First-principles data

the study of a defect in DD-RSH-CAM (with r²SCAN+rVV10's lattice and size correction) gives the nitrogen vacancy (V_N) in In4Al3N7 (space group No. 143) a DD-RSH-CAM depth of the deepest anion vacancy defect level, measured from the nearer of the VBM and CBM of 0.50 eV. a hydrogen-like model (on r²SCAN's band mass) gives the arsenic vacancy (V_As) in Ga8SbAs7 (space group No. 216) (remark: a hydrogen-like estimate) a DD-RSH-CAM depth of the deepest anion vacancy defect level, measured from the nearer of the VBM and CBM of 0.01 eV and a DD-RSH-CAM donor ionization energy of 0.01 eV. the study of a defect in DD-RSH-CAM (on r²SCAN's structures) predicts that N vacancy in ZnInAlSnN4 (space group Pc) has a DD-RSH-CAM depth of the deepest anion vacancy defect level, measured from the nearer of the VBM and CBM of 0.55 eV.